Simulation summary

DFT-HSE06 run on Na2Si2O5 (P21/c) finished: calculated bandgap energy = 6.38 eV
DFT-r2SCAN run on trigonal Zr9O2N4 (P-3c1), (01-13) slab finished: electron work function = 2.91 eV